DFT results

1. Bi3SbSeTe5 (space group Imm2, No. 44): OFR2 (remark: doubtful: it includes the strain energy of another functional's geometry) formation enthalpy -0.06 eV per atom
2. HgB2C8N8 (space group P-3m1, No. 164), atomically thin sheet, 1-layer-thick film: r2SCAN+D3(BJ) formation enthalpy 0.39 eV per atom